{"formula": "Pt12MnTi3", "sg": "P4/mmm", "xc": "r2SCAN", "mean atoms-in-molecules (AIM) charge on Ti [e]": 1.70, "mean atoms-in-molecules (AIM) charge on Mn [e]": 1.10, "mean atoms-in-molecules (AIM) charge on Pt [e]": -0.52}
{"formula": "In2Au8Sb", "sg": "C2/m", "xc": "r2SCAN", "nearest-neighbour spacing d(Au–Au) [Å]": 2.74, "first-neighbor distance r(Au–Sb) [Å]": 2.77, "first-neighbor distance r(Au–In) [Å]": 2.83}